Simulation summary

At the DFT-HSE06 level, L12 TiPd3 (+1% equibiaxial strain in (001)) shows an electronic DOS in a window of about ±0.2 eV centered on the Fermi energy of 0.306 states/eV per atom, an average band velocity magnitude at E_F of 3.128 10⁵ m/s, a strain energy of 2.427 meV per atom and a mean in-plane stress σ_∥ (positive = tensile) of 2.627 GPa. According to rSCAN, MoRu3Si2 in P4/mmm has an electronic DOS in a window of about ±0.2 eV centered on the Fermi energy of 0.373 states/eV per atom. At the DFT-r2SCAN level, HfZrCo2Zn in Imm2 (+1.5% [010] uniaxial strain) shows an electronic DOS in a window of about ±0.2 eV centered on the Fermi energy of 0.853 states/eV per atom, a strain energy of 2.214 meV per atom and an applied uniaxial stress (σ > 0 for tension) of 2.907 GPa. At the r2SCAN+D3(BJ)-ATM+SOC level, TiNb2Sb in P4_2/mmc shows an electronic DOS in a window of about ±0.2 eV centered on the Fermi energy of 1.178 states/eV per atom.